DFT results

HSE06 (partly with r2SCAN force constants) + T-matrix run on α-Al2O3 [R-3c], substitutional Sb impurity at the Al site, charge state -2, Sb relaxed off-center (remark: not checked against measurements; the defect's scattering is probably a little low; a charged defect's resonance can depend on the cell's size; the change in the bonds probably reaches beyond the atoms calculated) finished: f_res,min from the phonon scattering phase shifts, sharp or broad resonance = 3.9 THz